Calculations on *MoO2Br2 + *Al → *MoO2Br + *AlBr on Mo(111) with harmonic transition-state theory on optB88-vdW//rev-vdW-DF2 (remark: the same calculation in rev-vdW-DF2 missed its lab check on barriers) yield a log₁₀(k1/s⁻¹), forward step, per site with θ = 1 for each adsorbed reactant, T = 200 °C of 4.8, a log₁₀(k1/s⁻¹), forward step, per site with θ = 1 for each adsorbed reactant, T = 300 °C of 6.2, a log₁₀(k1/s⁻¹), forward step, per site with θ = 1 for each adsorbed reactant, T = 400 °C of 7.2 and a common logarithm of the rate constant of the back reaction in s⁻¹ per site, at 300 °C and unit coverages of 4.6.

Calculations on C–O bond scission in cyclo[CH(O)CHCHCHCH]* to give C5H5* and O* on Ru(0001) with harmonic transition-state theory on optB88-vdW//rev-vdW-DF2 (remark: the same calculation in rev-vdW-DF2 missed its lab check on barriers) yield a log10 kf(200 °C) in s⁻¹ of 10.8, a log10 kf(300 °C) in s⁻¹ of 11.2, a log10 kf(400 °C) in s⁻¹ of 11.4 and a common logarithm of the rate constant of the back reaction in s⁻¹ per site, at 300 °C and unit coverages of -2.8.

Calculations on CH2NH2* dissociation into CH2* and NH2* on Rh(111) with harmonic transition-state theory on RPBE//rev-vdW-DF2 yield a log10 kf(200 °C) in s⁻¹ of -2.0, a log10 kf(300 °C) in s⁻¹ of 0.7, a log10 kf(400 °C) in s⁻¹ of 2.6 and a common logarithm of the rate constant of the back reaction in s⁻¹ per site, at 300 °C and unit coverages of 1.0.

Calculations on the reaction Ir(cod)(Cp)* → Ir(cyclo[CCH2CH2CHCHCH2CH2CH])(Cp)* + H* on Ir(111) (cod: 1,5-cyclooctadiene) with harmonic transition-state theory on rev-vdW-DF2 (remark: this method missed its lab check on barriers) yield a log10 kf(200 °C) in s⁻¹ of 9.7, a log10 kf(300 °C) in s⁻¹ of 10.1, a log10 kf(400 °C) in s⁻¹ of 10.4, a common logarithm of the rate constant of the back reaction in s⁻¹ per site, at 300 °C and unit coverages of -12.5 and a log10 of the reaction probability per incident gas molecule at 300 °C of 0.0.